First-principles data

Compound, Case, Theory, Remark, Result
Si3N4 with an amorphous structure, "reaction Si-N + H2 → Si-H + H-N of one molecule with one Si-N bond, at one 1.66 Å bond picked for a low transition state and for a low product, with the attacked Si bonded to 4 N, and the leaving N to 2 Si at an angle of 113° to the bond", transition-state theory on r2SCAN+rVV10, not checked against measurements; a learned potential made the glass; the attacked bond doesn't fully break; no tunnelling or back reaction, "log10 of the pre-exponential factor in s⁻¹ at 900 °C, including the zero-point contribution 13.5"
zinc-blende gallium(III) phosphide, "magnesium-on-gallium substitution, charge -1, no free-carrier scattering, 1e20 defects/cm³", HSE06 (partly with r2SCAN force constants) + T-matrix and Boltzmann transport, the same calculation in r2SCAN missed its lab check on dopants that give free carriers; the defect's scattering is probably a little low, "avg. phonon-defect scattering rate (ΔIFC only, f = 0.5 THz) 0.0079 ns⁻¹; avg. phonon-defect scattering rate (ΔIFC only, f = 1 THz) 0.14 ns⁻¹; avg. phonon-defect scattering rate (ΔIFC only, f = 1.5 THz) 0.93 ns⁻¹; avg. phonon-defect scattering rate (ΔIFC only, f = 2 THz) 6.3 ns⁻¹; avg. phonon-defect scattering rate (ΔIFC only, f = 3 THz) 56 ns⁻¹"
amorphous InGaZnO4 with 6.9 OH per nm², "reaction Ru(tmm)(CO)3 → Ru(tmm)(CO)2* + CO (Ru(tmm)(CO)3 = tricarbonyl(trimethylenemethane)ruthenium) at a full inhibitor layer of butanethiol (bound by BuSH + OH* → C4H9S* + H2O; 5.2 per nm²), 1.16 nm² cell, gas at 10 Pa", transition-state theory on optB88-vdW//r2SCAN+rVV10, "not checked against measurements; from a constrained structure, not a true saddle; one patch of a glass that a learned potential made; the slab has a lower form; with estimated vibrations", log10(k/s⁻¹) from the adsorbed state at 250 °C -44.8
unmodified tungsten (110), "ordered monolayer of the alcohol C12H26O (R-OH → RO* + ½ H2, R = dodecyl), 3.54 molecules per nm², 1 per cell", r2SCAN+rVV10 on rev-vdW-DF2 geometries, this kind of calculation missed its lab check; such changes were mostly too negative, WF shift vs. uncoated substrate -2.23 eV
(111) SrF2, "reaction Sr* + 2 F* + SiH4(g) → Sr vacancy + SrHF(g) + SiH3F(g) at a top Sr atom (originally bonded to 7 F), 1.29 nm² cell", r2SCAN+rVV10, this method missed its lab check on which materials etch, "overall reaction energy, normalised to the number of atoms removed 7.91 eV"
(101) surface of α-cristobalite SiO2 with a single-silanol density of 4.9 nm⁻², "C atom (in C4H12NSi; bonded to N and 3 C) of the adsorbed product of the step O-H* + SiH2(NHtBu)2 → O-SiH2(NHtBu)* + tBuNH2, coverage 0.61 per nm²", HSE06 ΔSCF on r2SCAN+rVV10 geometries, "its lab check passed, but had no case like this; the product may have lower forms", BE(C 1s) relative to E_vac of the surface prior to adsorption (single-line experimental calibration) 291.75 eV
H-doped 180° (010) domain wall (H on the O site) in the polar orthorhombic Pca2_1 phase of HfO2, "with the tetragonal pattern reversed and the polar layers in register, which is locally Pbca, charge +1, defect at (0.25, 0.75, 0.25) of the non-polar parent's cell, 3-fold O site, one defect per 53 Å² of wall", r2SCAN on r2SCAN+rVV10 geometries, "not checked against measurements; uncorrected for its images' field, which can attract the wall", "binding energy of the defect to the domain wall, positive for attraction 0.001 eV; absolute energy difference between the two domains 0.001 eV"
4-layer stack of H-MoTe2 in AbA BaB AcA CaC stacking, "sites lettered from the bottom, anions in capitals", rev-vdW-DF2 with spin-orbit coupling, not checked against measurements, wavefunction weight on layer 1 from the bottom at the conduction band edge Ec 23 %; wavefunction weight on layer 2 from the bottom at the conduction band edge Ec 43 %; wavefunction weight on layer 3 from the bottom at the conduction band edge Ec 24 %; wavefunction weight on layer 4 from the bottom at the conduction band edge Ec 9 %
a-In–Ga–Zn–O with cation ratio In:Ga:Zn = 3:1:1, "Ga atom (bonded to 4 O; 3.86 Å from the defect) at interstitial H (charge -1; as H on metal; nearest metals Zn at 1.7 Å, In at 1.9 Å, In at 3.0 Å, In at 3.3 Å and Ga at 3.4 Å)", r2SCAN, "not checked against measurements; a learned potential made the glass; usually not the lowest form at this charge; without the cell's charged background, about 0.2 eV higher per unit of positive charge; with the core hole its sign may differ", "ΔEB(Ga 1s, initial state) with respect to the pristine-film Ga average -0.06 eV; initial-state gallium 1s core-electron binding energy minus that of the same atom without the defect -0.15 eV"
gas-phase reaction Al(CH3CH(CH3)O)(CH3)2 + SiH3OSiOSiH3 → Al(Si(CH3)(OSiH3)2)(CH3CH(CH3)O)(CH3), "second reactant: a molecular model of a twofold Si, which is a silylene; surface modeled: silica", ωB97M-V//ωB97X-D3(BJ), -, "transmission coefficient κ (Eckart tunneling, highest TS, 100 °C) 1; transmission coefficient κ (Eckart tunneling, highest TS, 200 °C) 1; transmission coefficient κ (Eckart tunneling, highest TS, 300 °C) 1; transmission coefficient κ (Eckart tunneling, highest TS, 400 °C) 1"
silicon-I, "aluminum–nitrogen defect pair (Al_Si–N_Si), charge -1, spin 1/2, about Cs symmetry, nucleus: N with 2 Si at 1.79 Å and 1 Al at 1.95 Å, part of the defect, 3.03 Å from the atom with the most spin", DD-PBE0 on HSE06 geometries, -, ¹⁴N Fermi contact hyperfine constant 37.3 MHz; nitrogen-14 anisotropic hyperfine parameter (A∥ − a)/2 2.68 MHz; ¹⁴N NQCC -1.91 MHz; Voronoi atomic spin population ρ 0.081 electrons
Si0.5Ge0.5(100)-(2×1) at 1 ML H coverage (one H on each dimer atom), "band of the Ge-H stretch of GeH bonded to three Si (one mode per cell) at the reacting site before the step Si-H* + MoO2Cl2 → Si-MoO2Cl* + HCl, 1.2 nm² cell", r2SCAN+rVV10, one random arrangement of the alloy, "mean bond length ⟨r⟩ of the stretching bonds 1.539 angstrom; interatomic force constant along the bond axis, from the Cartesian Hessian 15.0 eV/Å²"
tetragonal germanium oxide, "germanium monovacancy, charge 0, spin 1, about Cs symmetry", PBEsol on HSE06 geometries, "such values missed their lab check; a lower, rearranged state exists; the state is in doubt; the ground state is unsure; not corrected for spin contamination; values under 150 MHz may be the supercell's", spin-spin contribution to the zero-field splitting D 43170 MHz; spin-spin ZFS parameter abs(ESS) 20 MHz
"Nb-substituted 2H-MoSe2 (P63/mmc, 4.17% of Mo replaced, N_Nb = 6.7×10²⁰ cm⁻³)", "bulk layered crystal, periodic array of neutral dopants, at the undoped r2SCAN+rVV10 lattice, no spin-orbit coupling", HSE06 on r2SCAN+rVV10 geometries, this method missed its lab check; the sampled k-points may miss some valleys, Drude effective mass of the pure host with as many valence-band holes on a homogeneous negative background 0.884 m_e; unscreened intraband plasma energy ħω_p of the undoped host cell charged with an equal number of holes in jellium 1.02 eV
the gas-phase dissociation AlF3(SMe2)⁻ (in loosely held pieces) → AlF3⁻ + Me2S, -, ωB97M-V//ωB97X-D3(BJ), not checked against measurements, D(0 K) 1.30 eV
the reaction CH3NH* → CH3N* + H* on Si-terminated Mo3Si(110), -, harmonic transition-state theory on rev-vdW-DF2, this method missed its lab check on barriers, "log10(kf/s⁻¹) at 200 °C 0.5; log10(kf/s⁻¹) at 300 °C 2.8; log10(kf/s⁻¹) at 400 °C 4.4; log10(k_rev/s⁻¹) at 300 °C, per site at unit coverages 4.5"